| compound | space group | system | functional | remark | calculated energy band gap [eV] |
|---|---|---|---|---|---|
| BiPTe2IBr | No. 6 | - | HSE06+D3(BJ) | - | 0.8 |
| Au2CaSrP2 | No. 44 | - | PBEsol | - | 0.0 |
| Ba2Au2Zn | Immm | on the lattice of Ba2Rh2Zn | r2SCAN | - | 0.0 |
| Cu2AgPS4 | No. 31 | - | GW (G0W0 from HSE06) | - | 2.4 |
| NbAg2LiSe2S2 | No. 3 | - | PBE0 | - | 3.0 |
| Zr4HfS3Se7 | No. 156 | - | LDA | - | 0.2 |
| AlGaInAs3 | No. 9 | - | PBEsol | - | 0.6 |
| Te2SbAsI2 | No. 6 | - | DD-PBE0 | - | 1.1 |
| InBSb2 | No. 115 | +1% uniaxial deformation along [100] | TM | - | 0.0 |
| Cd3HgSTe3 | No. 160 | - | HSE06 | - | 0.6 |
| Pt2PdPbO6 | No. 65 | - | HSE06 | doubtful | 0.5 |
| Pt4SeS3 | No. 121 | - | HISS | - | 2.2 |
| Na2ZnGeSeS3 | Cm | on the lattice of Na2ZnSnSeS3 | MS-B86bl | - | 1.5 |
| Mo5V3 | No. 229 | - | LDA (VWN) | - | 0.0 |
| ZnBeSeTe | No. 25 | - | PBEsol | - | 1.4 |
| TiLa2MgO6 | No. 148 | - | HSE06 | - | 5.0 |